Calculated properties

According to r2SCAN+rVV10, Pa$_3$NaCs$_4$Se$_8$ (R-3m) has an n-type DOS effective mass of 1.1 m_e, an effective density of states at the conduction band edge at room temperature of 2.8e+19 per cm³, an energy separation to the next conduction band of the same spin of 0.00 eV, a valence-band density-of-states effective mass of 15 m_e, an effective density of states for holes at room temperature of 1.4e+21 per cm³ and a valence-band separation E$_{v1}$ − E$_{v2}$ within the VBM spin channel of 0.02 eV.
At the r2SCAN+rVV10 level, Ba$_7$B$_4$S$_{13}$ (C2/c) shows an n-type DOS effective mass of 4.2 m_e, an effective density of states at the conduction band edge at room temperature of 2.2e+20 per cm³, an energy of the next conduction band above the lowest one of 0.05 eV, a m$_h$ of 15 m_e, a valence-band density-of-states effective mass of 10 m_e and an effective density of states for holes at room temperature of 8.2e+20 per cm³.
According to r2SCAN+rVV10, CdSbP (C2) has an n-type DOS effective mass of 0.34 m_e, an effective density of states at the conduction band edge at room temperature of 4.9e+18 per cm³, an energy of the next conduction band above the lowest one of 1.99 eV, a m$_h$ of 0.17 m_e, a valence-band density-of-states effective mass of 0.51 m_e and an effective density of states for holes at room temperature of 9.1e+18 per cm³.
According to r2SCAN+rVV10, C$_{13}$H$_{11}$Br$_2$NO (P-1) has an n-type DOS effective mass of 6.0 m_e, an effective density of states at the conduction band edge at room temperature of 3.7e+20 per cm³, an energy of the next conduction band above the lowest one of 0.37 eV, a m$_h$ of 5.7 m_e, a valence-band density-of-states effective mass of 5.3 m_e and an effective density of states for holes at room temperature of 3.1e+20 per cm³.